Formula; Space group; Case; Method; Remark; Result
orthorhombic HfCoSi2(001) surface; Cmcm; film 13.6 angstroms in thickness; hybrid DFT (HSE06); doubtful: it includes the strain energy of another functional's geometry; surface energy 1.77 J/m^2
hexagonal La2Ni2GeAs; P-6m2; neutral Ge-on-As antisite, calculated in a cell of 24 atoms; DFT (r2SCAN); -; density of electronic states g(E) within roughly 0.4 eV on either side of the Fermi level 0.727 states/eV per atom
tetragonal Hf2CuAs4; P-4m2; Zn substitutional on Cu, sublattice concentration 1/4; r2SCAN+rVV10; -; density of electronic states g(E) within roughly 0.4 eV on either side of the Fermi level 0.200 states/eV per atom
monoclinic Ru4NiAl4Ge; Cm; -; PET-OMat-S (machine-learned potential); -; "polycrystalline transverse sound velocity 3.630 km s⁻¹; Debye temperature derived from elastic moduli 507.8 K"
trigonal La2PdAl6; P-3m1; -; HISS; -; calculated E_gap 0.00 eV
orthorhombic CsPbBr3(100) surface; Cmcm; film 4.5 angstroms in thickness; HISS+SOC; -; calculated direct band gap 3.390 eV
AuCu5; Cmmm; (100) surface, 11.0 Å film; DFT-PBEsol; -; surface energy 1.68 J/m^2
trigonal Cd9Al2Zn13O24; P31m; intermediate pair; DFT (LDA); doubtful: it includes the strain energy of another functional's geometry; pair binding energy (negative = bound) 1.025 eV
hexagonal La2PtAs2(10-10) surface; P63/mmc; film 7.5 angstroms in thickness; hybrid DFT (HSE06); -; workfunction 3.22 eV
trigonal W2SSe2Te; P3m1; neutral W vacancy (next to 3 Se and 3 Te), relative to the pure elements, supercell of 24 atoms; mBEEF; doubtful: it includes the strain energy of another functional's geometry; formation enthalpy 3.26 eV
cubic ordered Hf0.5Zr0.5Zn2; F-43m; Al substitutional on Zn, sublattice concentration 1/16; DFT (r2SCAN); -; density of electronic states g(E) within roughly 0.4 eV on either side of the Fermi level 0.894 states/eV per atom
tetragonal LaCu2Bi2S2O4; I4/mmm; neutral Cu-on-S antisite, calculated in a cell of 33 atoms; rVV10; -; density of electronic states g(E) within roughly 0.4 eV on either side of the Fermi level 0.354 states/eV per atom
V5Al2; C2/m; (100) surface, 9.1 Å film; hybrid DFT (HSE06); doubtful: it includes the strain energy of another functional's geometry; surface energy 2.59 J/m^2
SrTiNiAs2; I-4m2; (100) surface, 3.9 Å film; DFT-PBEsol; -; surface energy 1.12 J/m^2
tetragonal TiPt7(100) surface; I4/mmm; film 9.7 angstroms in thickness; MACE-MPA-0 (machine-learned potential); -; surface energy 2.15 J/m^2
cubic PbS2(110) surface; Pa-3; film 9.7 angstroms in thickness; mBEEF; -; ionization potential (IP) 4.94 eV
BaAgVTe3; P21/m; (100) surface, 7.8 Å film; HISS; -; ionization potential (IP) 5.10 eV
tetragonal LiLaO2; P4/nmm; -; DFT (r2SCAN); doubtful; orientationally averaged effective hole mass (harmonic average) 1.842 m₀
trigonal CsLiTeCl6; P312; -; SevenNet-0 (machine-learned potential); -; "elastic tensor component C44 6.32 GPa; Poisson's ratio (Voigt–Reuss–Hill average) 0.351; polycrystalline P-wave velocity 2.873 km s⁻¹; polycrystalline transverse sound velocity 1.376 km s⁻¹; Debye temperature derived from elastic moduli 142.3 K"
HfCu2Si2; I4/mmm; (100) surface, 7.4 Å film; hybrid DFT (HSE06); doubtful: it includes the strain energy of another functional's geometry; surface energy 1.89 J/m^2
CsAgTeCl6; P312; -; SevenNet-l3i5 (machine-learned potential); -; enthalpy of formation -0.96 eV/atom
SnNb2O6; C2/c; (001) surface, 11.1 Å film; DFT (r2SCAN); -; EA 4.42 eV
monoclinic Pd2Co8Ni; C2/m; -; DFT (r2SCAN); -; average volume per atom 11.6 A^3/atom
tetragonal Zr4CuAs(101) surface; P4/mcc; film 8.3 angstroms in thickness; DFT (LDA); -; calculated E_gap 0.00 eV